## InAl5Sb6 (Pmm2)
PET-MAD-S 1.6 (machine-learned potential) results
compression modulus: 49 GPa

## TaSi5C5Sn (P3)
PET-OMat-S (machine-learned potential) results
compression modulus: 167 GPa

## Sc2AlN3 (I-4m2)
PBE results
compression modulus: 153 GPa

## PtZnSn8 (C222)
PET-OMat-S (machine-learned potential) results
compression modulus: 46 GPa

## WC-type tantalum(IV) carbide (P-6m2)
SevenNet-0 (machine-learned potential) results
compression modulus: 278 GPa
expt.: TaC (rock salt, Fm-3m): bulk modulus 283 GPa (single crystal, from measured single-crystal elastic constants)

## AlGaS3 (R32)
MACE-MPA-0 (machine-learned potential) results
compression modulus: 91 GPa

## Mn6FePd (Pm-3)
PET-OMat-S (machine-learned potential) results
remark: not the ground state
compression modulus: 139 GPa

## MgAlSi (P4/nmm)
r2SCAN results
compression modulus: 70 GPa

## LuCuPF (R3m)
PET-MAD-S 1.6 (machine-learned potential) results
compression modulus: 106 GPa

## boron nitride (F-43m)
LAK results
compression modulus: 385 GPa
expt.: bulk modulus 400 GPa (zinc blende, 300 K)

## Y2In5N7 (R-3m)
PET-MAD-S 1.6 (machine-learned potential) results
compression modulus: 171 GPa

## B2 cobalt monoaluminide
LDA results
remark: doubtful
compression modulus: 208 GPa
expt.: bulk modulus 162 GPa (CsCl type)